{"compound": "amorphous SiO2 of ordinary density, built by bond switching", "system": "one H2 molecule, at one cell's bottleneck, in a ring of 7 Si and 7 O atoms, centred 2.39 Å from the nearest atom of the undisturbed glass, closest contact H to O 2.39 Å", "method": "r2SCAN on r2SCAN+rVV10 geometries", "remark": "the same calculation in r2SCAN+rVV10 missed its lab check on average over such films; the glass is a bond-switching model", "ETS − E_gas for permeation (TS: highest point of the easiest path through the glass, gas: free-gas reference state) [eV]": 0.25, "migration barrier from the lowest-energy site to the highest saddle point on the most favorable path through the glass [eV]": 0.31}
{"compound": "hydrogenated amorphous silicon carbonitride (a-SiCN:H, 21 at.% H, Si46N32C26H28 cell)", "system": "one HF molecule, bottleneck in one amorphous cell, ringed by 10 Si, 4 C and 6 N atoms, centred 2.23 Å from the closest atom of the unperturbed matrix, shortest contact d(H–H) = 2.03 Å", "method": "r2SCAN on r2SCAN+rVV10 geometries", "remark": "not checked against measurements; the glass is a bond-switching model; for the intact gas, which may also react with the glass", "ETS − E_gas for permeation (TS: highest point of the easiest path through the glass, gas: free-gas reference state) [eV]": -0.18, "migration barrier from the lowest-energy site to the highest saddle point on the most favorable path through the glass [eV]": 0.60}
{"compound": "a-ZrO2", "system": "one Ar atom, at one cell's limiting aperture, a ring window of 5 Zr and 5 O atoms, centered 1.39 Å from the closest atom of the undeformed glass, nearest contact Ar–O 2.55 Å", "method": "r2SCAN on r2SCAN+rVV10 geometries", "remark": "not checked against measurements; a learned potential made the glass; bonds of the glass change; a lower path may be missing", "ETS − E_gas for permeation (TS: highest point of the easiest path through the glass, gas: free-gas reference state) [eV]": 5.83, "migration barrier from the lowest-energy site to the highest saddle point on the most favorable path through the glass [eV]": 3.64}
{"compound": "organosilicate glass (SiCOH) with CH3/Si = 2/3 (Si27C18O45H54 model)", "system": "one H2O molecule", "method": "rev-vdW-DF2 on r2SCAN+rVV10 geometries", "remark": "not checked against measurements; the glass is a bond-switching model; in some cells a lower path may be missing, or the top is approximate, as no saddle converged", "5-cell median of the bottleneck energy on the easiest permeation path through the glass, relative to the permeant in vacuum [eV]": -0.06, "overall diffusion barrier along the optimal minimum-energy path (MEP) through the glass, referenced to the lowest-energy site (5-cell median) [eV]": 0.36}
{"compound": "amorphous Si4O5N2", "system": "one N2 molecule, at one cell's bottleneck, in a ring of 6 Si, 3 N and 3 O atoms, centred 1.89 Å from the nearest atom of the undisturbed glass, closest contact N to O 2.50 Å", "method": "r2SCAN on r2SCAN+rVV10 geometries", "remark": "not checked against measurements; a learned potential made the glass", "ETS − E_gas for permeation (TS: highest point of the easiest path through the glass, gas: free-gas reference state) [eV]": 1.73, "migration barrier from the lowest-energy site to the highest saddle point on the most favorable path through the glass [eV]": 1.77}
{"compound": "a-Al3O3N", "system": "one Ar atom, diffusion bottleneck of a single cell, ring with 5 Al, 1 N and 4 O, center 0.71 Å from the nearest atom of the guest-free host, shortest contact d(Ar–Al) = 2.36 Å", "method": "PBE0-D3(BJ) on r2SCAN+rVV10 geometries", "remark": "not checked against measurements; a learned potential made the glass; bonds of the glass change; one of the path's saddles is unconfirmed, so the barrier may be too low", "ETS − E_gas for permeation (TS: highest point of the easiest path through the glass, gas: free-gas reference state) [eV]": 5.12, "migration barrier from the lowest-energy site to the highest saddle point on the most favorable path through the glass [eV]": 3.19}
{"compound": "amorphous silicon oxyfluoride (SiOF) whose F atomic fraction is 7% (represented by Si36F8O68)", "system": "one H2 molecule, at one cell's limiting aperture, a ring window of 8 Si and 8 O atoms, centered 2.4 Å from the closest atom of the undeformed glass, nearest contact H–O 2.51 Å", "method": "r2SCAN on r2SCAN+rVV10 geometries", "remark": "not checked against measurements; the glass is a bond-switching model", "ETS − E_gas for permeation (TS: highest point of the easiest path through the glass, gas: free-gas reference state) [eV]": 0.20, "migration barrier from the lowest-energy site to the highest saddle point on the most favorable path through the glass [eV]": 0.23}
{"compound": "CH2-bridged OSG (SiCOH) with CH2 at 25% of the bridging sites (modeled as Si32C16O48H32)", "system": "one H2 molecule, bottleneck in one amorphous cell, ringed by 9 Si, 1 C and 8 O atoms, centred 2.17 Å from the closest atom of the unperturbed matrix, shortest contact d(H–H) = 2.06 Å", "method": "rev-vdW-DF2 on r2SCAN+rVV10 geometries", "remark": "not checked against measurements; the glass is a bond-switching model", "ETS − E_gas for permeation (TS: highest point of the easiest path through the glass, gas: free-gas reference state) [eV]": 0.38, "migration barrier from the lowest-energy site to the highest saddle point on the most favorable path through the glass [eV]": 0.53}
{"compound": "a-SiC:H with 42 at.% H (modeled as Si40C44H60)", "system": "one Kr atom, closest guest–host pair Kr···H at 2.46 Å, in one cell's bottleneck centred 1.53 Å from the nearest atom of the glass without the guest", "method": "r2SCAN+rVV10", "remark": "not checked against measurements; the glass is a bond-switching model", "ETS − E_gas for permeation (TS: highest point of the easiest path through the glass, gas: free-gas reference state) [eV]": 1.66, "migration barrier from the lowest-energy site to the highest saddle point on the most favorable path through the glass [eV]": 1.74, "zero-point vibrational energy correction to the permeation barrier height [eV]": 0.02}
{"compound": "OSG (SiCOH) with one methyl group per three Si atoms (modeled as Si30C10O55H30)", "system": "one Cl2 molecule", "method": "r2SCAN on r2SCAN+rVV10 geometries", "remark": "not checked against measurements; the glass is a bond-switching model; in some cells a lower path may be missing, or the top is approximate, as no saddle converged", "5-cell median of the bottleneck energy on the easiest permeation path through the glass, relative to the permeant in vacuum [eV]": 0.83, "overall diffusion barrier along the optimal minimum-energy path (MEP) through the glass, referenced to the lowest-energy site (5-cell median) [eV]": 1.04}
{"compound": "a-SiO2 with OH:Si = 1:6 (Si36O75H6 cell)", "system": "one Ar atom, at one cell's limiting aperture, a ring window of 7 Si and 7 O atoms, centered 2.17 Å from the closest atom of the undeformed glass, nearest contact Ar–O 2.69 Å", "method": "r2SCAN on r2SCAN+rVV10 geometries", "remark": "not checked against measurements; the glass is a bond-switching model", "ETS − E_gas for permeation (TS: highest point of the easiest path through the glass, gas: free-gas reference state) [eV]": 1.12, "migration barrier from the lowest-energy site to the highest saddle point on the most favorable path through the glass [eV]": 1.21}
{"compound": "amorphous SiOCN with 11 at.% H (Si40O40N18C10H14 model)", "system": "one Ar atom, at the bottleneck of one simulation cell, within a ring of 7 Si, 2 N and 5 O, centered 1.81 Å from the nearest atom of the unperturbed glass, shortest contact Ar···O 2.50 Å", "method": "r2SCAN on r2SCAN+rVV10 geometries", "remark": "not checked against measurements; the glass is a bond-switching model", "ETS − E_gas for permeation (TS: highest point of the easiest path through the glass, gas: free-gas reference state) [eV]": 2.89, "migration barrier from the lowest-energy site to the highest saddle point on the most favorable path through the glass [eV]": 2.98}
{"compound": "amorphous SiBCN with 8% H (modelled as Si28B24N54C8H10)", "system": "one CO molecule, at one cell's bottleneck, in a ring of 7 Si, 2 B and 9 N atoms, centred 1.65 Å from the nearest atom of the undisturbed glass, closest contact C to H 1.93 Å", "method": "PBE0-D3(BJ) on r2SCAN+rVV10 geometries", "remark": "not checked against measurements; the glass is a bond-switching model; for the intact gas, which may also react with the glass", "ETS − E_gas for permeation (TS: highest point of the easiest path through the glass, gas: free-gas reference state) [eV]": 0.53, "migration barrier from the lowest-energy site to the highest saddle point on the most favorable path through the glass [eV]": 0.99}
{"compound": "a-Al2SiO5", "system": "one N2 molecule", "method": "r2SCAN+rVV10", "remark": "not checked against measurements; a learned potential made the glass; in some cells a lower path may be missing, or the top is approximate, as no saddle converged", "5-cell median of the bottleneck energy on the easiest permeation path through the glass, relative to the permeant in vacuum [eV]": 2.91, "zero-point-corrected permeation barrier (maximum along the most favorable pathway through the glass, referenced to the isolated gas-phase species, median of 5 simulation cells) [eV]": 2.98}
{"compound": "hydrogenated amorphous silicon carbonitride (a-SiCN:H, 39 at.% H, Si36N22C28H54 cell)", "system": "one N2 molecule, closest guest–host pair N···H at 2.20 Å, in one cell's bottleneck centred 1.94 Å from the nearest atom of the glass without the guest", "method": "rev-vdW-DF2 on r2SCAN+rVV10 geometries", "remark": "not checked against measurements; the glass is a bond-switching model; a lower path may be missing", "ETS − E_gas for permeation (TS: highest point of the easiest path through the glass, gas: free-gas reference state) [eV]": 0.58, "migration barrier from the lowest-energy site to the highest saddle point on the most favorable path through the glass [eV]": 0.70}
{"compound": "a-Nb2O5", "system": "one He atom, at one cell's limiting aperture, a ring window of 6 Nb and 6 O atoms, centered 2.08 Å from the closest atom of the undeformed glass, nearest contact He–O 2.35 Å", "method": "PBE0-D3(BJ) on r2SCAN+rVV10 geometries", "remark": "not checked against measurements; a learned potential made the glass", "ETS − E_gas for permeation (TS: highest point of the easiest path through the glass, gas: free-gas reference state) [eV]": 0.15, "migration barrier from the lowest-energy site to the highest saddle point on the most favorable path through the glass [eV]": 0.22}